First-principles data

When alpha-Zr<sub>2</sub>N<sub>2</sub>S ((0001) biaxial strain, ε = +1.5%) is calculated with GGA-PBEsol, the lattice strain Δd/d<sub>0</sub> of the (0001) planes is -1.167 %.

We ran GGA-PBEsol on tetragonal ordered TaGe<sub>0.5</sub>Si<sub>1.5</sub> (space group P4mm, tetragonal) (at the lattice parameters of W<sub>2</sub>GeSi<sub>3</sub>) and found that its phonon-limited basal-plane resistivity at 300 K is 7.997 μΩ cm, its phonon contribution to the c-axis resistivity at 300 K is 10.08 μΩ cm, its λ<sub>e</sub>-ph is 0.252 and its electron mean free path λ (300 K) is 15.13 nm. In the lab, unstrained TaGe0.5Si1.5 (alloy, P6222) shows a resistivity of 73 μΩ cm (298 K).